Calculated properties

Compound, Case, Functional, Remark, Result
ZrO2 in the tetragonal P42/nmc phase with 6.25% carbon substitution on the cation sublattice, "stress-free, one quasi-random Zr30C2O64 cell", DFT-LDA, "the same calculation in r2SCAN+rVV10 missed its lab check; the tetragonal cell is distorted, and is tetragonal only on average", "mean static k value at fixed strain 29.1; minimum principal value of the static relative permittivity tensor at fixed strain 23.6; middle principal static relative permittivity at fixed strain 30.6; largest principal low-frequency dielectric constant, clamped (fixed strain) 33.0"
"perovskite CaTiO3:La,Sc (2 La_Ca + 2 Sc_Ti per 8 f.u.)", "one quasi-random cell, stress-free, space group P1, pseudocubic axes a ≤ b ≤ c, single domain at 0 K and fixed strain", DFT (PBEsol), "the same calculation in r2SCAN+rVV10 missed its lab check; the perovskite cell's tilts and polarity may come from its cation order; functionals disagree on how polar it is; the cell is polar, so this may be a frozen ferroelectric's response; r2SCAN+rVV10 overestimates undoped CaTiO3's permittivity", Tr(ε_static)/3 124; static relative permittivity along the a axis 231; static relative permittivity along the b axis 84.2; εc(0) 58.3
HfO2 in the tetragonal P42/nmc phase with 25% germanium substitution on the cation sublattice, "stress-free, one quasi-random Hf24Ge8O64 cell", r2SCAN meta-GGA, "the same calculation in r2SCAN+rVV10 missed its lab check; the tetragonal cell is distorted, and is tetragonal only on average; the cell is held, and may deform if free", "mean static k value at fixed strain 26.6; minimum principal value of the static relative permittivity tensor at fixed strain 16.6; middle principal static relative permittivity at fixed strain 28.1; largest principal low-frequency dielectric constant, clamped (fixed strain) 35.2"
Ce-alloyed polar Pca2₁ HfO2 with Ce on 6.25% of cation sites, "(001) film at +3% biaxial strain, one quasi-random Hf30Ce2O64 cell", DFT (PBEsol), not checked against measurements, "mean static k value at fixed strain 28.3; film k value (static, out-of-plane, fixed strain) 28.0; ε∞ (mean) 5.31; static dielectric constant for E ∥ a (long axis), clamped cell 22.9; static dielectric constant along b at fixed strain 33.9; static dielectric constant along the polar c axis at fixed strain 28.0"
La-doped monoclinic ZrO2 (P21/c) with La on 6.25% of cation sites and charge-compensating vacancies on 1.56% of O sites, "clamped to the polar phase's (111) plane at 0% biaxial strain, in its own lowest orientation, one quasi-random Zr30La2O63 cell", DFT-LDA, not checked against measurements, "mean static k value at fixed strain 21.8; out-of-plane static permittivity at fixed strain, long axis about 55° and twofold axis about 55° from the film normal, with the normal inside the obtuse monoclinic angle 23.2; ε∞ (mean) 5.50; minimum principal value of the static relative permittivity tensor at fixed strain 20.4; middle principal static relative permittivity at fixed strain 21.4; largest principal low-frequency dielectric constant, clamped (fixed strain) 23.8"
Ti-alloyed polar Pca2₁ HfO2 with Ti on 9.38% of cation sites, "stress-free, one quasi-random Hf29Ti3O64 cell", r2SCAN meta-GGA, -, "mean static k value at fixed strain 25.6; static dielectric constant for E ∥ a (long axis), clamped cell 21.2; static dielectric constant along b at fixed strain 27.8; static dielectric constant along the polar c axis at fixed strain 27.7"
"Sr3Ti2O7:Al,Nb (RP structure, 1 Al_Ti and 1 Nb_Ti per 2 f.u.)", "lowest arrangement found, stress-free, space group Amm2, the ideal Ruddlesden-Popper cell's axes a ≤ b, single domain at 0 K and fixed strain", DFT (PBEsol), the same calculation in r2SCAN+rVV10 missed its lab check, Tr(ε_static)/3 53.8; static relative permittivity along the a axis 69.9; static relative permittivity along the b axis 69.9; εc(0) 21.6
"monoclinic (P21/c) Hf0.5Zr0.5O2 with Gd on 3.12% of the cation sites, Ga on 3.12% of the cation sites and compensating vacancies on 1.56% of the O sites", "stress-free, one quasi-random Hf15Zr15GdGaO63 cell", r2SCAN+rVV10, -, "mean static k value at fixed strain 18.6; minimum principal value of the static relative permittivity tensor at fixed strain 15.9; middle principal static relative permittivity at fixed strain 19.5; largest principal low-frequency dielectric constant, clamped (fixed strain) 20.5"
t-phase Hf0.5Zr0.5O2 (space group P42/nmc), "clamped to the polar phase's (111) plane at +1% biaxial strain, in its own lowest orientation, one quasi-random Hf16Zr16O64 cell", r2SCAN+rVV10, this method missed its lab check; functionals disagree widely, "mean static k value at fixed strain 73.8; static κ normal to the film at fixed strain, fourfold axis about 55° off the film normal 45.0; minimum principal value of the static relative permittivity tensor at fixed strain 17.4; middle principal static relative permittivity at fixed strain 62.9; largest principal low-frequency dielectric constant, clamped (fixed strain) 141.1"
Al-doped monoclinic HfO2 (P21/c) with Al on 6.25% of cation sites and charge-compensating vacancies on 1.56% of O sites, "clamped to the polar phase's (111) plane at +3% biaxial strain, in its own lowest orientation, one quasi-random Hf30Al2O63 cell", r2SCAN meta-GGA, not checked against measurements, "mean static k value at fixed strain 18.9; out-of-plane static permittivity at fixed strain, long axis about 55° and twofold axis about 55° from the film normal, with the normal inside the obtuse monoclinic angle 18.0; ε∞ (mean) 4.55; minimum principal value of the static relative permittivity tensor at fixed strain 15.4; middle principal static relative permittivity at fixed strain 18.7; largest principal low-frequency dielectric constant, clamped (fixed strain) 22.5"
Sc-doped monoclinic ZrO2 (P21/c) with Sc on 6.25% of cation sites and charge-compensating vacancies on 1.56% of O sites, "clamped to the polar phase's (001) plane at -2% biaxial strain, in its own lowest orientation, one quasi-random Zr30Sc2O63 cell", r2SCAN+rVV10, not checked against measurements, "mean static k value at fixed strain 18.4; static relative permittivity perpendicular to the film plane, strain held fixed, long axis along the normal and twofold axis lying in the plane 16.0; ε∞ (mean) 4.86; minimum principal value of the static relative permittivity tensor at fixed strain 15.8; middle principal static relative permittivity at fixed strain 19.4; largest principal low-frequency dielectric constant, clamped (fixed strain) 20.1"
polar orthorhombic (Pca21) ZrO2 with Lu on 6.25% of the cation sites and Nb on 6.25% of the cation sites, "stress-free, one quasi-random Zr28Lu2Nb2O64 cell", r2SCAN+rVV10, -, "mean static k value at fixed strain 25.7; static dielectric constant for E ∥ a (long axis), clamped cell 21.9; static dielectric constant along b at fixed strain 27.7; static dielectric constant along the polar c axis at fixed strain 27.3"
rutile TiO2 with 1 Mg for Ti and 1 O vacancy in 8 formula units, "lowest arrangement found, (110) film clamped to the lattice of RuO2, space group P1, the ideal rutile cell's axes a ≤ b, single domain at 0 K and fixed strain", DFT (PBEsol), "the same calculation in r2SCAN+rVV10 missed its lab check; for one orientation of the dopants; the cell is polar, so this may be a frozen ferroelectric's response; undoped rutile TiO2 comes out much too soft", Tr(ε_static)/3 129; static εr perpendicular to the film surface 101; static relative permittivity along the a axis 84.6; static relative permittivity along the b axis 83.4; εc(0) 218
W-doped monoclinic HfO2 (P21/c) with 12.5% of cation sites doped and charge-compensating cation vacancies on 6.25% of cation sites, "stress-free, one quasi-random Hf26W4O64 cell", r2SCAN meta-GGA, -, "mean static k value at fixed strain 18.4; minimum principal value of the static relative permittivity tensor at fixed strain 15.8; middle principal static relative permittivity at fixed strain 19.2; largest principal low-frequency dielectric constant, clamped (fixed strain) 20.2"
CaTiO3 with the perovskite structure, "(110) film at -2% biaxial strain, space group Pnma, pseudocubic axes a ≤ b, single domain at 0 K and fixed strain", DFT-LDA, the same calculation in r2SCAN+rVV10 missed its lab check; functionals disagree over twofold along one direction; r2SCAN+rVV10 overestimates undoped CaTiO3's permittivity, Tr(ε_static)/3 172; static εr perpendicular to the film surface 231; static relative permittivity along the a axis 225; static relative permittivity along the b axis 225; εc(0) 65.5
polar orthorhombic (Pca21) ZrO2 with Ce on 12.5% of the cation sites, "stress-free, one quasi-random Zr28Ce4O64 cell", DFT-LDA, -, "mean static k value at fixed strain 27.8; static dielectric constant for E ∥ a (long axis), clamped cell 23.3; static dielectric constant along b at fixed strain 28.8; static dielectric constant along the polar c axis at fixed strain 31.3"
tetragonal (P42/nmc) HfO2 with uncompensated O vacancies on 3.12% of the O sites, "clamped to the polar phase's (111) plane at 0% biaxial strain, in its own lowest orientation, Hf32O62 cell", r2SCAN+rVV10, this method missed its lab check; functionals disagree widely, "mean static k value at fixed strain 51.1; static κ normal to the film at fixed strain, fourfold axis about 55° off the film normal 51.7; minimum principal value of the static relative permittivity tensor at fixed strain 17.9; middle principal static relative permittivity at fixed strain 66.7; largest principal low-frequency dielectric constant, clamped (fixed strain) 68.6"
"vacancy-compensated Er-doped Pca2₁ Hf0.5Zr0.5O2, Er on 6.25% of cation sites and vacancies on 1.56% of O sites", "(001) film at 0% biaxial strain, one quasi-random Hf15Zr15Er2O63 cell", DFT (PBEsol), not checked against measurements, "mean static k value at fixed strain 24.0; film k value (static, out-of-plane, fixed strain) 25.3; ε∞ (mean) 5.25; static dielectric constant for E ∥ a (long axis), clamped cell 21.0; static dielectric constant along b at fixed strain 25.8; static dielectric constant along the polar c axis at fixed strain 25.3"
"titanium-doped Hf0.5Zr0.5O2, monoclinic P21/c polymorph, 12.5% cation-site doping", "clamped to the polar phase's (001) plane at +2% biaxial strain, in its own lowest orientation, one quasi-random Hf14Zr14Ti4O64 cell", r2SCAN+rVV10, not checked against measurements, "mean static k value at fixed strain 20.8; clamped out-of-plane static permittivity, with the long and twofold axes both in the film plane 24.4; ε∞ (mean) 4.94; minimum principal value of the static relative permittivity tensor at fixed strain 16.5; middle principal static relative permittivity at fixed strain 21.4; largest principal low-frequency dielectric constant, clamped (fixed strain) 24.6"
"monoclinic (P21/c) HfO2 with Gd on 12.5% of the cation sites, Ge on 6.25% of the cation sites and compensating vacancies on 3.12% of the O sites", "stress-free, one quasi-random Hf26Gd4Ge2O62 cell", r2SCAN+rVV10, a more distorted form of the stress-free monoclinic phase is lower, "mean static k value at fixed strain 17.3; minimum principal value of the static relative permittivity tensor at fixed strain 15.1; middle principal static relative permittivity at fixed strain 17.6; largest principal low-frequency dielectric constant, clamped (fixed strain) 19.3"
polar orthorhombic (Pca21) Hf0.5Zr0.5O2 with Al on 12.5% of the cation sites and Nb on 12.5% of the cation sites, "stress-free, one quasi-random Hf12Zr12Al4Nb4O64 cell", r2SCAN meta-GGA, -, "mean static k value at fixed strain 34.1; static dielectric constant for E ∥ a (long axis), clamped cell 19.7; static dielectric constant along b at fixed strain 40.2; static dielectric constant along the polar c axis at fixed strain 42.4"
tetragonal (P42/nmc) ZrO2 with Sr on 6.25% of the cation sites and compensating vacancies on 3.12% of the O sites, "clamped to the polar phase's (111) plane at +2% biaxial strain, in its own lowest orientation, one quasi-random Zr30Sr2O62 cell", DFT-LDA, the same calculation in r2SCAN+rVV10 missed its lab check; linear only in small fields, "mean static k value at fixed strain 44.9; static κ normal to the film at fixed strain, fourfold axis about 55° off the film normal 26.2; minimum principal value of the static relative permittivity tensor at fixed strain 22.5; middle principal static relative permittivity at fixed strain 38.2; largest principal low-frequency dielectric constant, clamped (fixed strain) 74.1"
"Ga/V co-substituted ZrO2 (monoclinic, P21/c) with cation fractions of 6.25% and 6.25%, respectively", "stress-free, one quasi-random Zr28Ga2V2O64 cell", DFT-LDA, -, "mean static k value at fixed strain 22.5; minimum principal value of the static relative permittivity tensor at fixed strain 17.0; middle principal static relative permittivity at fixed strain 25.2; largest principal low-frequency dielectric constant, clamped (fixed strain) 25.3"
"vacancy-compensated Sr-doped Pca2₁ Hf0.5Zr0.5O2, Sr on 6.25% of cation sites and vacancies on 3.12% of O sites", "(111) film at 0% biaxial strain, one quasi-random Hf15Zr15Sr2O62 cell", r2SCAN meta-GGA, not checked against measurements, "mean static k value at fixed strain 24.1; film k value (static, out-of-plane, fixed strain) 25.0; ε∞ (mean) 4.75; static dielectric constant for E ∥ a (long axis), clamped cell 21.7; static dielectric constant along b at fixed strain 24.3; static dielectric constant along the polar c axis at fixed strain 26.2"
t-phase HfO2 (space group P42/nmc), "clamped to the polar phase's (011) plane at -3% biaxial strain, in its own lowest orientation", r2SCAN meta-GGA, "the same calculation in r2SCAN+rVV10 missed its lab check; the tetragonal cell is distorted, and is tetragonal only on average", "mean static k value at fixed strain 18.0; static κ normal to the film at fixed strain, fourfold axis about 45° off the film normal 13.8; minimum principal value of the static relative permittivity tensor at fixed strain 13.0; middle principal static relative permittivity at fixed strain 19.4; largest principal low-frequency dielectric constant, clamped (fixed strain) 21.7"
rock-salt MgO with 1 Be for Mg in 16 formula units, "(111) film at 0% biaxial strain, space group R3m, pseudocubic axes a ≤ b ≤ c, single domain at 0 K and fixed strain", r2SCAN+rVV10 with PBEsol's Born charges and ε∞, "this method missed its lab check; r2SCAN+rVV10 misses the rise in permittivity seen in real (Be,Mg)O films", Tr(ε_static)/3 9.80; static εr perpendicular to the film surface 9.67; static relative permittivity along the a axis 9.80; static relative permittivity along the b axis 9.80; εc(0) 9.80
HfO2 in the tetragonal P42/nmc phase with 6.25% tin substitution on the cation sublattice, "clamped to the polar phase's (111) plane at -2% biaxial strain, in its own lowest orientation, one quasi-random Hf30Sn2O64 cell", DFT (PBEsol), "the same calculation in r2SCAN+rVV10 missed its lab check; the tetragonal cell is distorted, and is tetragonal only on average", "mean static k value at fixed strain 23.4; static κ normal to the film at fixed strain, fourfold axis about 55° off the film normal 17.9; minimum principal value of the static relative permittivity tensor at fixed strain 16.5; middle principal static relative permittivity at fixed strain 21.7; largest principal low-frequency dielectric constant, clamped (fixed strain) 32.0"
ZrO2 in the tetragonal P42/nmc phase with 12.5% cerium substitution on the cation sublattice, "clamped to the polar phase's (111) plane at +2% biaxial strain, in its own lowest orientation, one quasi-random Zr28Ce4O64 cell", DFT (PBEsol), "the same calculation in r2SCAN+rVV10 missed its lab check; the tetragonal cell is distorted, and is tetragonal only on average", "mean static k value at fixed strain 69.3; static κ normal to the film at fixed strain, fourfold axis about 55° off the film normal 31.6; minimum principal value of the static relative permittivity tensor at fixed strain 22.1; middle principal static relative permittivity at fixed strain 37.0; largest principal low-frequency dielectric constant, clamped (fixed strain) 148.9"
"vacancy-compensated Ca-doped Pca2₁ ZrO2, Ca on 3.12% of cation sites and vacancies on 1.56% of O sites", "(111) film at +2% biaxial strain, one quasi-random Zr31CaO63 cell", DFT-LDA, not checked against measurements, "mean static k value at fixed strain 28.3; film k value (static, out-of-plane, fixed strain) 29.6; ε∞ (mean) 5.41; static dielectric constant for E ∥ a (long axis), clamped cell 22.9; static dielectric constant along b at fixed strain 29.6; static dielectric constant along the polar c axis at fixed strain 32.5"
monoclinic (P21/c) Hf0.5Zr0.5O2 with Ca on 3.12% of the cation sites and compensating vacancies on 1.56% of the O sites, "clamped to the polar phase's (001) plane at -3% biaxial strain, in its own lowest orientation, one quasi-random Zr16Hf15CaO63 cell", r2SCAN meta-GGA, not checked against measurements, "mean static k value at fixed strain 17.6; static relative permittivity perpendicular to the film plane, strain held fixed, long axis along the normal and twofold axis lying in the plane 15.3; ε∞ (mean) 4.68; minimum principal value of the static relative permittivity tensor at fixed strain 14.9; middle principal static relative permittivity at fixed strain 18.5; largest principal low-frequency dielectric constant, clamped (fixed strain) 19.3"
perovskite SrTiO3 with 4 Ca for Sr in 8 formula units, "one quasi-random cell, (001) film at +2% biaxial strain, space group Pm, pseudocubic axes a ≤ b, single domain at 0 K and fixed strain", DFT (PBEsol), "the same calculation in r2SCAN+rVV10 missed its lab check; the perovskite cell's tilts and polarity may come from its cation order; for one orientation of the dopants; the cell is polar, so this may be a frozen ferroelectric's response; omits the quantum motion that keeps real SrTiO3 non-polar", Tr(ε_static)/3 55.4; static εr perpendicular to the film surface 64.0; static relative permittivity along the a axis 33.6; static relative permittivity along the b axis 68.6; εc(0) 64.0
monoclinic (P21/c) ZrO2 with La on 3.12% of the cation sites and F on 1.56% of the anion sites, "stress-free, one quasi-random Zr31LaO63F cell", r2SCAN+rVV10, -, "mean static k value at fixed strain 20.0; minimum principal value of the static relative permittivity tensor at fixed strain 16.6; middle principal static relative permittivity at fixed strain 20.8; largest principal low-frequency dielectric constant, clamped (fixed strain) 22.7"